Computed values

PtO$_2$N$_2$ (R-3m, rhombohedral) by r2SCAN+rVV10 → vibrational Helmholtz energy A$_{vib}$ at 50 K 84 meV per atom, vibrational Helmholtz energy A$_{vib}$ at 100 K 81 meV per atom, vibrational Helmholtz energy A$_{vib}$ at 200 K 68 meV per atom, vibrational Helmholtz energy A$_{vib}$ at 298 K 47 meV per atom, vibrational Helmholtz energy A$_{vib}$ at 600 K -51 meV per atom, vibrational Helmholtz energy A$_{vib}$ at 1000 K -234 meV per atom
Cr$_2$ReO$_6$ (P4$_2$/mnm, tetragonal) by r2SCAN+U → phonon cutoff frequency 806 cm^-1, average phonon wavenumber 425 cm^-1, T$_D$ derived from the average phonon frequency 816 K, largest frequency gap in the phonon band structure 43 cm^-1, ZPVE 79.1 meV per atom, c$_V$(298 K) 0.408 J/(g K)
CuTi$_2$O$_2$(PO$_4$)$_2$ (P2$_1$/c, monoclinic) by r²SCAN → vibrational Helmholtz energy A$_{vib}$ at 50 K 89 meV per atom, vibrational Helmholtz energy A$_{vib}$ at 100 K 88 meV per atom, vibrational Helmholtz energy A$_{vib}$ at 200 K 81 meV per atom, vibrational Helmholtz energy A$_{vib}$ at 298 K 67 meV per atom, vibrational Helmholtz energy A$_{vib}$ at 600 K -5 meV per atom, vibrational Helmholtz energy A$_{vib}$ at 1000 K -153 meV per atom
ordered Sr$_{0.5}$Ca$_{0.5}$Te (R-3m, rhombohedral), hole transport by r2SCAN + spin-orbit coupling → maximum S²σ/τ at 300 K 5.2 ×10¹⁰ W/(m K² s), maximum S²σ/τ at 600 K 14 ×10¹⁰ W/(m K² s), maximum S²σ/τ at 900 K 24 ×10¹⁰ W/(m K² s)
Cd3ZnO4 (P-43m) by r²SCAN → Zn–O nearest-neighbor distance 1.98 Å, Cd–O nearest-neighbor distance 2.19 Å
MnInAlSe$_4$ (I-4, tetragonal) by r2SCAN+rVV10 → mean on-site interatomic force constant (IFC) for Mn 103 N/m, mean on-site interatomic force constant (IFC) for In 143 N/m, mean on-site interatomic force constant (IFC) for Al 172 N/m, mean on-site interatomic force constant (IFC) for Se 125 N/m
MoO$_2$F$_2$ (Cmcm, orthorhombic), hole transport by r2SCAN + spin-orbit coupling → thermopower at 300 K for a doping level of 1e+18 cm⁻³ 667 uV/K, thermopower at 300 K for a doping level of 1e+19 cm⁻³ 468 uV/K, thermopower at 300 K for a doping level of 1e+20 cm⁻³ 270 uV/K, thermopower at 300 K for a doping level of 1e+21 cm⁻³ 82 uV/K
Ba2BiAlO6 (Fm-3m), at 300 K by r²SCAN → size of cubic forces relative to harmonic forces in per cent for classical thermal motion 16, Γ$_{4ph}$ as a percentage of Γ$_{total}$ for heat-carrying phonons 8, coherence contribution to lattice thermal conductivity in percent 9
Sr$_3$GeN$_3$ (R-3, rhombohedral), hole transport by HSE06 + spin-orbit coupling → thermopower at 300 K for a doping level of 1e+18 cm⁻³ 582 uV/K, thermopower at 300 K for a doping level of 1e+19 cm⁻³ 385 uV/K, thermopower at 300 K for a doping level of 1e+20 cm⁻³ 197 uV/K, thermopower at 300 K for a doping level of 1e+21 cm⁻³ 60 uV/K
BiS$_2$ (C2/m, monoclinic) by r2SCAN+rVV10 (remark: without LO-TO splitting) → highest phonon wavenumber at q = 0 (without LO–TO splitting) 465 cm^-1
K$_2$MnF$_6$ (Fm-3m, cubic) by r2SCAN+U → phonon cutoff frequency 688 cm^-1, maximum ω$_{LO}$(Γ) 685 cm^-1, average phonon wavenumber 270 cm^-1, T$_D$ derived from the average phonon frequency 517 K, largest frequency gap in the phonon band structure 168 cm^-1, ZPVE 50.1 meV per atom
Mg$_5$CdS$_6$ (C2/m, monoclinic) by r²SCAN → pressure dependence ∂ν$_i$/∂P of the highest-frequency vibration 4.6 cm-1/GPa, mode gamma of the highest-energy phonon 1.10, γ$_{min}$ for phonon modes with ω ≥ 50 cm-1 0.83, volumetric elastic modulus 80 GPa